Task: estimate the SevenNet-0 (machine-learned potential) result for rhombohedral TiAlCu3 in R-3m, No. 166 (R-3m ordered phase, 37% dissimilar pairs) (remark: doubtful: a label or description may not fit the structure that was computed).
Answer: relative energy vs. the R3m ordering with 57% heteroatomic pairs 40.06 meV/atom